[HSE06] diamond cubic silicon (Fd3̄m), Os interstitial (Osᵢ), q = -1, S = 1/2, near-D2d symmetry: spin population summed over all Os atoms = 0.48 electrons, spin population summed over all Si atoms = 0.52 electrons